formula, symmetry, case, theory, remark, result
Mn8Al9Si7, P4mm, -, "PBEsol+DMFT at 600 K with a fixed double counting, paramagnetic", -, "paramagnet's gap by DMFT 0.0 eV; mass enhancement by DMFT 2.0; electronic heat capacity coefficient γ by DMFT, per formula unit 30.5 mJ/(mol K²); largest instantaneous local moment along one axis by DMFT 2.07 μB; paramagnet's largest lasting local moment along one axis by DMFT 1.0 μB"
Ba4CoO5, P4/nmm, "double counting: following, kelvin: 600", "PBEsol+DMFT at 600 K, paramagnetic", -, paramagnet's gap by DMFT 1.9 eV; paramagnet's largest lasting local moment along one axis by DMFT 2.9 μB; largest instantaneous local moment along one axis by DMFT 2.90 μB
Fe2NiB, Pnma, -, "PBEsol+DMFT at 600 K with a fixed double counting, paramagnetic", -, "paramagnet's gap by DMFT 0.0 eV; mass enhancement by DMFT 2.6; electronic heat capacity coefficient γ by DMFT, per formula unit 48.8 mJ/(mol K²); largest instantaneous local moment along one axis by DMFT 2.11 μB; paramagnet's largest lasting local moment along one axis by DMFT 1.2 μB"
LiMnNiSi, F-43m, "double counting: fixed, kelvin: 1200", "PBEsol+DMFT at 1200 K with a fixed double counting, paramagnetic", -, paramagnet's gap by DMFT 0.0 eV; paramagnet's largest lasting local moment along one axis by DMFT 3.3 μB; largest instantaneous local moment along one axis by DMFT 3.52 μB
DyMnC2, Amm2, "double counting: fixed, kelvin: 600", "PBEsol+DMFT at 600 K with a fixed double counting, paramagnetic", 4f levels left out; 4f moments left out, paramagnet's gap by DMFT 0.0 eV; lasting local moment by DMFT 1.8 μB; instantaneous local moment by DMFT 2.52 μB
Sr3CrRuO7, I4mm, "double counting: following, kelvin: 600", "PBEsol+DMFT at 600 K, paramagnetic", -, paramagnet's gap by DMFT 0.7 eV; paramagnet's largest lasting local moment along one axis by DMFT 2.8 μB; largest instantaneous local moment along one axis by DMFT 3.04 μB
ThCoP, P63/mmc, "double counting: fixed, kelvin: 600", "PBEsol+DMFT at 600 K with a fixed double counting, paramagnetic", -, "paramagnet's gap by DMFT 0.0 eV; mass enhancement by DMFT 1.2; electronic heat capacity coefficient γ by DMFT, per formula unit 6.7 mJ/(mol K²); paramagnet's largest lasting local moment along one axis by DMFT 0.1 μB; largest instantaneous local moment along one axis by DMFT 1.41 μB"
perovskite LuCrO3, -, "double counting: following, kelvin: 600", "PBEsol+DMFT at 600 K, paramagnetic", -, paramagnet's gap by DMFT 2.4 eV; paramagnet's largest lasting local moment along one axis by DMFT 2.9 μB; largest instantaneous local moment along one axis by DMFT 3.04 μB